We ran HSE06 on zinc-blende cadmium monoxide and found that its computed band gap is 1.0 eV. Experiment gives CdO (Fm-3m) an optical gap of 2.5 eV.
When W(Nb) in trigonal NbHf2N3 (P-3m1, #164) (1 in every 4 substituted) is calculated with PBE, the substitution energy is 2.4 eV.
We ran PBEsol on Nb(Zr) in monoclinic Pt3ZrSi4 (Pm, #6) (ε_biaxial = -3%, strain plane (001) in the ordered-cell basis, doping level 1/4) and found that its substitution energy is -0.1 eV.
We ran PET-MAD-S 1.6 (machine-learned potential) on Y3GaSc6N10 (Pm) and found that its ΔH_f is -1.9 eV per atom.
When neutral Vac(Se) in tetragonal Bi2O2Se (bismuth oxyselenide) (I4/mmm, #139) (25-atom host supercell, chemical potentials taken from the elemental phases) is calculated with LDA (remark: doubtful: it includes the strain energy of another functional's geometry), the formation energy E_f is 2.9 eV.
When a neutral H interstitial in AlB2-type HfB2 (P6/mmm) (24-atom cell, Hf-rich) is calculated with LDA (remark: doubtful: it includes the strain energy of another functional's geometry), the formation energy E_f is 1.4 eV.
When GaAlB2N4 (P3m1) is calculated with PBE0@PBE, the computed minimum direct energy gap is 5.945 eV.
When a sheet of trigonal ZrSeTe (P3m1, #156) (3 ML) is calculated with BLYP (remark: doubtful), the WF is 4.6 eV.
When tetragonal CuBiSeO(100) surface (P4/nmm, #129) (5.8 Å thick layer) is calculated with PBE+D4, the WF is 3.9 eV.
We ran GFN1-xTB (tight binding) on monoclinic Ge5Si9 (C2, #5) and found that its computed widest DOS gap near the Fermi level E_F is 0.337 eV and its computed energy gap between occupied and unoccupied states is 0.337 eV.
We ran r2SCAN on a neutral Te vacancy in CoZnTe2 (P-4m2) (under +3% of biaxial strain in the (001) plane, 32-atom cell, from the pure elements) (remark: doubtful: it includes the strain energy of another functional's geometry) and found that its formation energy E_f is 3.6 eV.
When a sheet of TaSTe (R3m) (3 layers) is calculated with LDA (VWN), the computed band gap is 0.0 eV.